Computed values

[PET-OMat-S (machine-learned potential)] Co2OS (P-6m2, hexagonal): V/N = 12.6 Å3/atom
[PBE] Zr2CaPbO6 (I-42m, tetragonal): V/N = 13.9 Å3/atom